{"compound": "Rh3Te8", "space_group": "R-3", "method": "r2SCAN", "negative of the reaction energy (−ΔEr) with solid S [eV per S atom]": 0.14}